Calculated properties

Crystal & Symmetry & System & Method & Theoretical band gap [eV] \\
\hline
Fe1 Ge1 Nb1 Sc1 Si1 & Cm, no. 8 & - & HISS+SOC & 0.00 \\
Ge1 Ni1 O3 & R$\bar{3}$, no. 148 & (11$\bar{2}$0) surface, film thickness 9.9 Å & DFT (r2SCAN) & 1.60 \\